Simulation summary

ordered BiGa0.5In0.5Se3 [P-6m2]; MACE-MPA-0 (machine-learned potential); compression modulus 48 GPa
Cd3AgRu3Co [P4mm]; PET-OMat-S (machine-learned potential); compression modulus 103 GPa
YInN2 [I41/amd]; SevenNet-l3i5 (machine-learned potential); compression modulus 144 GPa
ordered Cs0.5K0.5I [P-3m1]; PBEsol; compression modulus 12 GPa
ordered Mo0.5W0.5Co2 [F-43m]; EAM (force field); compression modulus 196 GPa
NbNiAl2 [I-4m2]; MACE-MPA-0 (machine-learned potential); compression modulus 148 GPa
TiGe [F-43m], cell parameters taken from SnGe; r²SCAN; compression modulus 34 GPa
Ca3GeSe4 [Pm-3m]; PBEsol; compression modulus 54 GPa